[r2SCAN+rVV10] Pca2₁ HfO2 with 6.25% La on cation sites, compensated by vacancies on 1.56% of O sites, (111) film, biaxial strain ε = -1%, one quasi-random cation arrangement in a Hf30La2O63 cell: effective coordination number of La = 6.5, mean bond length of La = 2.381 Å, effective coordination number of Hf = 6.6, mean bond length of Hf = 2.123 Å, effective coordination number of O = 3.3, mean bond length of O = 2.128 Å
[r2SCAN+rVV10] antipolar o-Hf0.5Zr0.5O2 (Pbca) doped with 6.25 cat.% La and with F on 3.12% of the anion sites, zero stress, one Hf15Zr15La2O62F2 special quasirandom structure (SQS): effective coordination number of La = 7.0, mean bond length of La = 2.371 Å, effective coordination number of Hf = 6.8, mean bond length of Hf = 2.140 Å, effective coordination number of Zr = 6.8, mean bond length of Zr = 2.149 Å
[r2SCAN+rVV10] P21/c ZrO2 with 6.25% of the cations replaced by La, charge-balanced by O vacancies at 1.56% site concentration, coherent with the (001) plane of the polar phase at -1% biaxial strain, in its own most stable orientation, one SQS supercell (Zr30La2O63): effective coordination number of La = 6.1, mean bond length of La = 2.357 Å, effective coordination number of Zr = 6.6, mean bond length of Zr = 2.133 Å, effective coordination number of O = 3.3, mean bond length of O = 2.138 Å